Computed values

Q: What does PET-OMAD-S (machine-learned potential) give for SnPbGe₄Si₁₀ (Amm2, no. 38)?
A: The cell volume per atom is 22.4 Å3/atom.

Task: estimate the hybrid DFT (HSE06) result for Ba4W2SO7 (C2/m).
Answer: cell volume per atom 16.7 Å3/atom